Q: What does SCAN give for Sr substituting for Rb (Sr_Rb) (next to 3 Bi and 6 K) in hexagonal Rb₂K₄SbBi (P-6m2) (dopant: Sr, 25%)?
A: The net μ_spin per cell is 0.920 Bohr magnetons and the maximum local spin moment is 0.079 Bohr magnetons.